According to r2SCAN, a (0001) slab of HfZrNi6 (space group P63/mmc, hexagonal) (ISPIN = 1) has a specific surface energy of 2.26 J m-2.
According to r2SCAN, a (311) slab of CuGa5O8 (space group F-43m, cubic) has a specific surface energy of 0.99 J m-2.
According to r2SCAN, a (111) slab of BeIn2O4 (space group Pnma, orthorhombic) (remark: may be polar) has a specific surface energy of 1.52 J m-2.
According to r2SCAN, the (11-22) surface of Zr3W2Si3C (space group P63/mcm) has a specific surface energy of 2.28 J m-2.